When CsNO2 (Cm) is calculated with PBEsol (remark: doubtful), the effective mass of electrons is 6.57 m_e. We ran PBEsol on MgCdZn$_{2}$Se$_{4}$ (No. 111) and found that its effective mass of electrons is 0.11 m_e. We ran optB88-vdW on SrZnCdF$_{6}$ (No. 149) and found that its effective mass of electrons is 0.56 m_e. When CdSb$_{2}$ (No. 96) is calculated with r2SCAN+D3(BJ), the effective mass of electrons is 0.12 m_e. We ran LDA on PtSiS (No. 29) and found that its effective mass of electrons is 0.26 m_e. We ran PBEsol on Zr$_{4}$Rh$_{4}$Bi$_{3}$Sb (No. 215) and found that its effective mass of electrons is 1.61 m_e. We ran LDA on Y4SeS5 (Cm) and found that its effective mass of electrons is 0.41 m_e. When LuAlWO$_{6}$ (No. 149) is calculated with mBEEF, the effective mass of electrons is 1.25 m_e. We ran LDA+U on Cu$_{3}$VS$_{3}$Te (No. 160) (remark: doubtful) and found that its effective mass of electrons is 1.78 m_e. When BaPbHf$_{2}$O$_{6}$ (No. 44) is calculated with r2SCAN, the effective mass of electrons is 0.43 m_e. When CaMgSe2 (R3m) is calculated with r2SCAN, the effective mass of electrons is 0.80 m_e. When Pb$_{4}$S$_{2}$SeTe (No. 160) is calculated with TASK (remark: doubtful), the effective mass of electrons is 0.19 m_e. We ran optB86b-vdW on Cd$_{4}$SnSiO$_{8}$ (No. 216) and found that its effective mass of electrons is 0.19 m_e. When CaNbNO2 (P4mm) is calculated with r2SCAN (remark: doubtful), the effective mass of electrons is 0.68 m_e. We ran HISS+SOC on SrCa$_{4}$CdS$_{6}$ (No. 12) (remark: doubtful) and found that its effective mass of electrons is 0.43 m_e. We ran PBEsol on Cs$_{2}$PbBr$_{2}$ClI (No. 107) and found that its effective mass of electrons is 0.26 m_e. When Ba3Ga2WO9 (P-3m1) is calculated with PBEsol (remark: doubtful), the effective mass of electrons is 1.43 m_e. When KSbS (No. 11) is calculated with r2SCAN, the effective mass of electrons is 0.24 m_e. When yttrium(III) selenide (Y$_{2}$Se$_{3}$) (No. 12) is calculated with HSE06 (remark: doubtful), the effective mass of electrons is 0.39 m_e. We ran r2SCAN+D4 on In$_{4}$GaAl$_{3}$As$_{8}$ (No. 119) and found that its effective mass of electrons is 0.07 m_e. We ran r2SCAN on InAl$_{4}$SbP$_{4}$ (No. 8) (remark: doubtful) and found that its effective mass of electrons is 0.36 m_e. We ran r2SCAN+D3(BJ)-ATM on BiSbNb$_{2}$O$_{8}$ (No. 82) and found that its effective mass of electrons is 0.94 m_e. We ran r2SCAN on HfPtO4 (I41md) and found that its effective mass of electrons is 1.03 m_e. We ran PBEsol on MgPb$_{4}$Se$_{2}$Te$_{3}$ (No. 160) and found that its effective mass of electrons is 0.55 m_e. We ran PBEsol+D3 on CsSnCl2Br (Cm) and found that its effective mass of electrons is 0.16 m_e. When potassium hexafluorotantalate (KTaF$_{6}$) (No. 225) is calculated with r2SCAN (remark: doubtful), the effective mass of electrons is 8.00 m_e. We ran GAM on ordered Zn$_{0.5}$Cd$_{0.5}$Sb$_{2}$ (No. 7) and found that its effective mass of electrons is 0.11 m_e. We ran PBEsol on FrGaO$_{2}$ (No. 122) and found that its effective mass of electrons is 0.26 m_e. We ran TASK on ordered MgS$_{0.2}$Se$_{0.8}$ (No. 160) and found that its effective mass of electrons is 0.27 m_e. When Li$_{2}$BrClF$_{8}$ (No. 81) is calculated with LDA+SOC, the effective mass of electrons is 3.86 m_e. We ran r2SCAN on KZn₂AlS₄ (potassium zinc aluminum sulfide) (I-42m) and found that its effective mass of electrons is 0.23 m_e. We ran mTASK on NaYIn$_{2}$Br$_{6}$ (No. 146) and found that its effective mass of electrons is 1.65 m_e.